With r2SCAN+rVV10 with HSE06 band edges, we obtain for the AgCu2PS4 (010)/tellurium (10-10) interface a valence band lineup (film measured from the substrate) of -0.776 eV and a conduction band lineup (film measured from the substrate) of 1.31 eV.

Calculations on zirconium disilicide (001) on a tin monosulfide (100) substrate with r2SCAN+rVV10 yield a shortest interatomic distance across the interface of 2.67 Å and an interfacial dipole shift of 0.199 eV.

With r2SCAN+rVV10, we obtain for Pnma Co2Si(100) on F-43m CuI(110) a shortest interatomic distance across the interface of 2.34 Å and an interfacial dipole shift of -0.571 eV.

Calculations on strontium sulfide (100) on a lead selenide (100) substrate with r2SCAN+rVV10 yield a work of separation (WoS) of 0.898 J/m2, a shortest interatomic distance across the interface of 3.04 Å and an interfacial dipole shift of -1.02 eV.